Computed values

At the HSE06 hybrid DFT level, Sr2YH7 [Imm2] shows a calculated band gap of 1.3 eV.
According to r2SCAN, for the best-conducting or the mean polarisation, B2 Ir3 Lu1 [P6/mmm] has a lowest plasmon energy ħω_p (highest-conductivity or averaged polarization) of 22.81 eV.
According to r2SCAN+D4, averaged at 300 K, Bi1 Br3 Li2 Se1 [R3m] has a ⟨mh*⟩ of 2.27 m0.
At the r2SCAN+rVV10 level, B1 Be1 Na1 O3 [P6_3/m] shows a net magnetization of 0.0 μB/atom.